Relaxed structures from a DFT study of Ru(CH3)Cp(CO)2 adsorbed on Ru(0001) precovered with 7.5 NH per nm²

They can include metastable forms and reference structures, such as a clean host or a free molecule. Learned potentials proposed many of the starting structures, and made any amorphous part.

A slab (C8H20N12O2Ru101), relaxed in rev-vdW-DF2 with the first 50 atoms held:
143
Lattice="13.5531 0 0 -6.7765 11.7373 0 0 0 27.5" pbc="T T F"
Ru 0 1.565 6
Ru 2.711 1.565 6
Ru 5.421 1.565 6
Ru 8.132 1.565 6
Ru 10.842 1.565 6
Ru -1.355 3.912 6
Ru 1.355 3.912 6
Ru 4.066 3.912 6
Ru 6.777 3.912 6
Ru 9.487 3.912 6
Ru -2.711 6.26 6
Ru 0 6.26 6
Ru 2.711 6.26 6
Ru 5.421 6.26 6
Ru 8.132 6.26 6
Ru -4.066 8.607 6
Ru -1.355 8.607 6
Ru 1.355 8.607 6
Ru 4.066 8.607 6
Ru 6.776 8.607 6
Ru -5.421 10.955 6
Ru -2.711 10.955 6
Ru 0 10.955 6
Ru 2.711 10.955 6
Ru 5.421 10.955 6
Ru 1.355 0.782 8.138
Ru 4.066 0.782 8.138
Ru 6.777 0.782 8.138
Ru 9.487 0.782 8.138
Ru 12.198 0.782 8.138
Ru 0 3.13 8.138
Ru 2.711 3.13 8.138
Ru 5.421 3.13 8.138
Ru 8.132 3.13 8.138
Ru 10.843 3.13 8.138
Ru -1.355 5.477 8.138
Ru 1.355 5.477 8.138
Ru 4.066 5.477 8.138
Ru 6.777 5.477 8.138
Ru 9.487 5.477 8.138
Ru -2.711 7.825 8.138
Ru 0 7.825 8.138
Ru 2.711 7.825 8.138
Ru 5.421 7.825 8.138
Ru 8.132 7.825 8.138
Ru -4.066 10.172 8.138
Ru -1.355 10.172 8.138
Ru 1.355 10.172 8.138
Ru 4.066 10.172 8.138
Ru 6.777 10.172 8.138
Ru 2.71 1.571 10.246
Ru 1.379 3.916 10.223
Ru 9.467 3.915 10.223
Ru -2.715 6.232 10.228
Ru 0.003 6.249 10.237
Ru 5.424 10.931 10.227
Ru -5.446 10.954 10.234
Ru 0.02 10.967 10.244
Ru 0.023 1.555 10.318
Ru 5.447 1.564 10.275
Ru 8.131 1.569 10.261
Ru 10.837 1.557 10.314
Ru -1.349 3.931 10.32
Ru 4.048 3.911 10.269
Ru 6.799 3.907 10.269
Ru 2.709 6.242 10.274
Ru 8.149 6.245 10.276
Ru 5.423 6.26 10.291
Ru -4.061 8.611 10.256
Ru -1.354 8.61 10.269
Ru 1.359 8.635 10.258
Ru 4.088 8.618 10.293
Ru 6.763 8.622 10.292
Ru 2.717 10.945 10.259
Ru -2.706 10.955 10.277
Ru 4.087 0.839 12.345
Ru 5.43 3.172 12.316
Ru 0.05 7.804 12.322
Ru 2.69 7.841 12.327
Ru 8.12 7.814 12.329
Ru 1.341 5.483 12.418
Ru 4.096 5.472 12.43
Ru 6.758 5.477 12.437
Ru 9.497 5.471 12.414
Ru -2.725 7.887 12.43
Ru -4.018 10.126 12.44
Ru -1.421 10.131 12.448
Ru 4.073 10.155 12.443
Ru 6.776 10.164 12.437
Ru 1.417 0.752 12.476
Ru 6.7 0.786 12.479
Ru 9.46 0.762 12.472
Ru 12.2 0.853 12.481
Ru -0.059 3.092 12.487
Ru 2.731 3.127 12.457
Ru 8.114 3.144 12.454
Ru 10.911 3.086 12.48
Ru -1.347 5.544 12.478
Ru 5.433 7.768 12.466
Ru 1.317 10.114 12.461
N 2.828 1.564 13.701
N 8.059 1.595 13.682
N 1.362 3.929 13.656
N 9.496 3.922 13.656
N -2.767 6.33 13.663
N 0.068 6.361 13.687
N -5.388 10.867 13.673
N -0.09 10.896 13.681
N 2.701 10.861 13.675
N 5.426 10.948 13.659
N -1.354 2.344 13.823
N -2.731 9.371 13.771
C 3.831 6.861 13.993
C 7.021 6.853 14.016
O 2.875 7.494 14.491
O 7.984 7.488 14.5
H 2.796 1.552 14.728
H 8.073 1.576 14.71
H 5.62 2.841 14.658
H 9.533 3.94 14.682
H 1.304 3.953 14.681
H -2.806 6.359 14.69
H 0.113 6.363 14.714
H -5.385 10.841 14.7
H 2.696 10.838 14.702
H -0.092 10.88 14.707
H 5.427 10.948 14.687
H 12.19 2.341 14.849
H -2.756 9.35 14.796
Ru 5.421 6.015 14.852
H 5.301 8.751 15.129
C 5.513 3.679 15.358
H 3.298 3.926 15.477
C 4.281 4.216 15.835
H 7.639 4.185 15.855
C 5.42 7.943 15.858
C 6.579 4.351 16.027
H 6.377 8.06 16.38
H 4.575 7.959 16.557
C 4.575 5.24 16.773
C 6.014 5.323 16.893
H 3.851 5.838 17.319
H 6.562 5.991 17.551

A slab (C8H20N12O2Ru101), relaxed in rev-vdW-DF2 with the first 50 atoms held:
143
Lattice="13.5531 0 0 -6.7765 11.7373 0 0 0 27.5" pbc="T T F"
Ru 0 1.565 6
Ru 2.711 1.565 6
Ru 5.421 1.565 6
Ru 8.132 1.565 6
Ru 10.842 1.565 6
Ru -1.355 3.912 6
Ru 1.355 3.912 6
Ru 4.066 3.912 6
Ru 6.777 3.912 6
Ru 9.487 3.912 6
Ru -2.711 6.26 6
Ru 0 6.26 6
Ru 2.711 6.26 6
Ru 5.421 6.26 6
Ru 8.132 6.26 6
Ru -4.066 8.607 6
Ru -1.355 8.607 6
Ru 1.355 8.607 6
Ru 4.066 8.607 6
Ru 6.776 8.607 6
Ru -5.421 10.955 6
Ru -2.711 10.955 6
Ru 0 10.955 6
Ru 2.711 10.955 6
Ru 5.421 10.955 6
Ru 1.355 0.782 8.138
Ru 4.066 0.782 8.138
Ru 6.777 0.782 8.138
Ru 9.487 0.782 8.138
Ru 12.198 0.782 8.138
Ru 0 3.13 8.138
Ru 2.711 3.13 8.138
Ru 5.421 3.13 8.138
Ru 8.132 3.13 8.138
Ru 10.843 3.13 8.138
Ru -1.355 5.477 8.138
Ru 1.355 5.477 8.138
Ru 4.066 5.477 8.138
Ru 6.777 5.477 8.138
Ru 9.487 5.477 8.138
Ru -2.711 7.825 8.138
Ru 0 7.825 8.138
Ru 2.711 7.825 8.138
Ru 5.421 7.825 8.138
Ru 8.132 7.825 8.138
Ru -4.066 10.172 8.138
Ru -1.355 10.172 8.138
Ru 1.355 10.172 8.138
Ru 4.066 10.172 8.138
Ru 6.777 10.172 8.138
Ru 8.137 1.577 10.245
Ru 1.379 3.916 10.223
Ru 9.469 3.916 10.223
Ru 0.009 6.255 10.25
Ru -1.344 8.614 10.246
Ru 2.726 10.949 10.242
Ru 5.424 10.934 10.228
Ru 10.821 1.546 10.32
Ru 0.009 1.554 10.313
Ru 2.717 1.574 10.259
Ru 5.411 1.576 10.267
Ru -1.356 3.921 10.315
Ru 4.053 3.909 10.262
Ru 6.799 3.912 10.271
Ru 2.708 6.247 10.267
Ru 8.145 6.248 10.277
Ru -2.714 6.251 10.252
Ru 5.423 6.259 10.294
Ru -4.047 8.62 10.296
Ru 1.349 8.598 10.252
Ru 4.093 8.617 10.293
Ru 6.765 8.617 10.293
Ru -5.427 10.945 10.258
Ru -0.013 10.946 10.265
Ru -2.699 10.959 10.25
Ru 6.748 0.799 12.337
Ru 5.417 3.175 12.316
Ru 2.693 7.832 12.325
Ru 8.158 7.837 12.341
Ru 1.357 10.146 12.326
Ru 2.725 3.15 12.447
Ru 1.359 5.47 12.408
Ru 4.091 5.472 12.433
Ru 6.75 5.479 12.434
Ru 9.485 5.471 12.423
Ru -2.731 7.836 12.445
Ru 0.049 7.861 12.439
Ru -1.31 10.203 12.445
Ru 4.047 10.165 12.441
Ru 6.769 10.156 12.447
Ru 9.418 0.741 12.496
Ru 1.372 0.765 12.478
Ru 4.128 0.823 12.465
Ru 12.191 0.847 12.485
Ru -0.075 3.084 12.476
Ru 8.11 3.122 12.451
Ru 10.901 3.082 12.482
Ru -1.359 5.503 12.478
Ru 5.427 7.767 12.465
Ru -4.07 10.148 12.458
N 1.343 3.92 13.649
N 2.769 1.612 13.679
N 7.995 1.557 13.695
N 9.477 3.908 13.655
N -2.786 6.287 13.686
N 0.08 6.296 13.661
N -1.31 8.652 13.655
N 2.634 10.832 13.69
N -5.438 10.878 13.698
N 5.403 10.938 13.66
N -2.651 10.973 13.663
N 12.194 2.343 13.823
C 3.816 6.842 14
C 7.012 6.853 14.011
O 2.862 7.481 14.494
O 7.973 7.485 14.501
H 8.018 1.548 14.722
H 2.762 1.592 14.706
H 5.686 2.85 14.673
H 1.296 3.948 14.675
H 9.514 3.921 14.682
H -2.83 6.308 14.712
H 0.125 6.325 14.687
H -1.321 8.645 14.682
H 2.639 10.803 14.716
H -5.446 10.852 14.726
H 5.403 10.942 14.687
H -2.661 10.956 14.69
H 12.194 2.347 14.849
Ru 5.415 6.013 14.854
H 5.244 8.747 15.128
C 5.55 3.684 15.371
H 3.328 3.89 15.45
C 4.299 4.198 15.825
H 7.657 4.234 15.905
C 5.406 7.944 15.854
C 6.591 4.378 16.056
H 6.377 8.083 16.345
H 4.583 7.943 16.58
C 4.557 5.231 16.765
C 5.991 5.342 16.908
H 3.812 5.817 17.297
H 6.515 6.025 17.571

A slab (C8H20N12O2Ru101), relaxed in rev-vdW-DF2 with the first 50 atoms held:
143
Lattice="13.5531 0 0 -6.7765 11.7373 0 0 0 27.5" pbc="T T F"
Ru 0 1.565 6
Ru 2.711 1.565 6
Ru 5.421 1.565 6
Ru 8.132 1.565 6
Ru 10.842 1.565 6
Ru -1.355 3.912 6
Ru 1.355 3.912 6
Ru 4.066 3.912 6
Ru 6.777 3.912 6
Ru 9.487 3.912 6
Ru -2.711 6.26 6
Ru 0 6.26 6
Ru 2.711 6.26 6
Ru 5.421 6.26 6
Ru 8.132 6.26 6
Ru -4.066 8.607 6
Ru -1.355 8.607 6
Ru 1.355 8.607 6
Ru 4.066 8.607 6
Ru 6.776 8.607 6
Ru -5.421 10.955 6
Ru -2.711 10.955 6
Ru 0 10.955 6
Ru 2.711 10.955 6
Ru 5.421 10.955 6
Ru 1.355 0.782 8.138
Ru 4.066 0.782 8.138
Ru 6.777 0.782 8.138
Ru 9.487 0.782 8.138
Ru 12.198 0.782 8.138
Ru 0 3.13 8.138
Ru 2.711 3.13 8.138
Ru 5.421 3.13 8.138
Ru 8.132 3.13 8.138
Ru 10.843 3.13 8.138
Ru -1.355 5.477 8.138
Ru 1.355 5.477 8.138
Ru 4.066 5.477 8.138
Ru 6.777 5.477 8.138
Ru 9.487 5.477 8.138
Ru -2.711 7.825 8.138
Ru 0 7.825 8.138
Ru 2.711 7.825 8.138
Ru 5.421 7.825 8.138
Ru 8.132 7.825 8.138
Ru -4.066 10.172 8.138
Ru -1.355 10.172 8.138
Ru 1.355 10.172 8.138
Ru 4.066 10.172 8.138
Ru 6.777 10.172 8.138
Ru 5.406 1.58 10.222
Ru 10.872 1.556 10.23
Ru 1.356 3.914 10.236
Ru 8.114 6.247 10.225
Ru -2.733 6.254 10.249
Ru 5.434 6.254 10.244
Ru -1.338 8.612 10.248
Ru 1.361 8.591 10.224
Ru 4.057 8.607 10.25
Ru -2.689 10.98 10.24
Ru 5.404 10.969 10.244
Ru -0.025 1.547 10.291
Ru 2.728 1.552 10.285
Ru 8.14 1.558 10.288
Ru -1.351 3.899 10.261
Ru 4.072 3.917 10.252
Ru 6.771 3.933 10.288
Ru 9.498 3.907 10.295
Ru 0.014 6.274 10.278
Ru 2.715 6.258 10.267
Ru -4.069 8.604 10.285
Ru 6.781 8.602 10.295
Ru -5.423 10.949 10.283
Ru -0.012 10.946 10.32
Ru 2.717 10.963 10.296
Ru 1.36 0.82 12.331
Ru 8.089 3.173 12.336
Ru -1.413 5.452 12.341
Ru -2.646 7.817 12.344
Ru 0.053 3.126 12.377
Ru 5.415 3.126 12.358
Ru 2.712 3.151 12.363
Ru 1.371 5.46 12.379
Ru 4.082 5.479 12.366
Ru 2.71 7.846 12.364
Ru 5.352 7.811 12.377
Ru 4.132 10.123 12.376
Ru 4.059 0.814 12.477
Ru 6.848 0.777 12.482
Ru 9.421 0.777 12.473
Ru 12.219 0.816 12.495
Ru 10.865 3.2 12.461
Ru 6.767 5.448 12.495
Ru 9.554 5.455 12.453
Ru 0.015 7.812 12.467
Ru 8.162 7.888 12.466
Ru -1.397 10.149 12.479
Ru 6.834 10.131 12.478
Ru -4.13 10.159 12.47
Ru 1.385 10.245 12.481
N 5.463 1.649 13.68
N 10.803 1.623 13.675
N 1.383 3.897 13.676
N 5.346 6.281 13.685
N 8.189 6.264 13.663
N -1.385 8.526 13.697
N 1.434 8.608 13.671
N 5.436 10.908 13.676
N -2.78 10.979 13.693
N 8.137 0.009 13.815
N -2.656 4.742 13.783
N -5.41 9.384 13.805
H 5.455 1.636 14.706
H 10.788 1.625 14.702
H 1.419 3.874 14.701
H 5.349 6.293 14.711
H 8.209 6.301 14.689
H -1.346 8.516 14.725
H 1.393 8.656 14.695
H 5.419 10.901 14.701
H -2.771 10.963 14.72
H 10.817 4.727 14.807
H -5.38 9.378 14.83
H 1.337 11.735 14.84
H -0.615 5.377 15.143
H 1.663 6.692 15.531
C -0.177 5.586 16.121
C 1.028 6.305 16.327
O -3.546 7.996 16.502
C -2.438 7.814 16.804
O 0.148 10.33 16.763
C -0.18 9.234 16.974
Ru -0.683 7.479 17.324
C -0.686 5.2 17.411
H -1.586 4.62 17.599
C 1.273 6.378 17.743
H 2.129 6.845 18.224
C 0.219 5.679 18.4
C -1.268 8.155 19.286
H -1.81 9.107 19.264
H 0.105 5.564 19.475
H -1.914 7.392 19.739
H -0.36 8.277 19.891
